Computed values

1. Ru substituting for Cu at the (101)[010] symmetric tilt grain boundary in θ-CuAl$_2$, solute coverage 1.08 atoms/nm²: r2SCAN meta-GGA (remark: not checked against measurements; a lower structure of the clean boundary exists) segregation energy relative to the equivalent site in bulk CuAl$_2$ (negative if bound), most stable site -0.27 eV